r2SCAN+rVV10 predicts that a top La atom (originally bonded to 8 Cl) carrying 3 CH3COO (the surface has 3 Cl fewer) on LaCl$_{3}$(10$\bar{1}$0) facet (in-plane supercell area: 1.96 nm2) has a Bader charge of the La atom of 2.22 e, a total Bader charge of the ligands of -2.21 e, an outward displacement of the La atom of -0.01 Å, a length of the La atom's shortest bond to the surface of 2.91 Å and a number of the La atom's remaining bonds to the surface of 5.